DFT results

When layered hexagonal (held flat) GaN with Mg on 16.7% of the cation sites and Si on 16.7% of the cation sites (clamped to the wurtzite phase's (0001) plane at -2% biaxial strain, one quasi-random Ga32Mg8Si8N48 cell) is calculated with DFT-r2SCAN (remark: not checked against measurements), the total energy relative to the wurtzite-structure film is 605.1 meV per formula unit.